DFT results

When wurtzite AlN with Ca on 33.3% of the cation sites and V on 16.7% of the cation sites (stress-free, one quasi-random Al24Ca16V8N48 cell) is calculated with PBEsol (remark: the same calculation in r2SCAN+rVV10 missed its lab check), the optical permittivity perpendicular to c is 6.50 and the optical permittivity along c is 6.64.